Computed values

formula; system; method; remark; result
bare (0001) face of ruthenium; "reaction Ta(NMe2)5 → Ta(NMe2)4* + NMe2* (Ta(NMe2)5 = pentakis(dimethylamido)tantalum) at a full inhibitor layer of aniline (bound by aniline → C6H6N* + ½ H2; 1.9 per nm²), less one molecule per cell,, lateral cell area: 1.57 nm²"; optB88-vdW//r²SCAN+rVV10; not checked against measurements; reaction energy (from the separated reactants to the adsorbed products) -1.13 eV
bare Mo(110); butanal adsorbed, 1.12 nm² cell; r²SCAN+rVV10; -; "change in the cell's dipole moment on adsorption (positive if its positive end points outward) 0.37 e Å; change in work function on adsorption -0.62 eV; zero-point correction to the adsorption energy -0.03 eV; harmonic entropy of adsorption (250 °C, 1 bar) -200 J/(mol K)"